Formula & Case & Theory & Result \\
\hline
saddle point for the gas-phase MoO$_2$Br$_2$ + CH$_3$CH$_2$OH → MoO$_2$(CH$_3$CH$_2$O)Br + HBr protonolysis reaction & singlet-state reaction & ωB97X-D3(BJ) & r(Mo–Br) for the bond being broken 2.97 angstrom; bond order (Mayer) of the Mo–Br bond undergoing cleavage 0.40; r(H–O) for the bond being broken 1.34 angstrom; bond order (Mayer) of the H–O bond undergoing cleavage 0.26; r(Mo–O) for the bond being formed 1.96 angstrom; Mayer bond order of the incipient Mo···O bond 0.67 \\
the gas-phase protolysis MoBr4 + HN(CH3)2 → Mo(N(CH3)2)Br3 + HBr & - & ωB97X-D3(BJ) & internuclear separation of the reacting Mo–Br bond in the first reactant 2.36 angstrom; BO_Mayer(Mo–Br) of the reacting bond in reactant 1 1.17; Mo Hirshfeld charge (first reactant) 0.49 e; length of the reacting H–N bond in the second reactant 1.01 angstrom; BO_Mayer(H–N) of the reacting bond in reactant 2 0.98 \\